Simulation summary

According to PBEsol on HSE06 geometries, C on O's site next to interstitial Cu in alpha-Al2O3 (space group R-3c) (charge 0, spin 1/2, about C1 symmetry, nucleus: Cu with 1 C at 1.91 Å, 5 O at 2.04 to 2.10 Å and 2 Al at 2.21 to 2.23 Å, part of the defect and with the most spin) (remark: transition-metal guests' couplings missed their lab check; the orbital term is left out, and may be large) has a ⁶³Cu anisotropic hyperfine constant b (A∥ = a + 2b) of 153 MHz.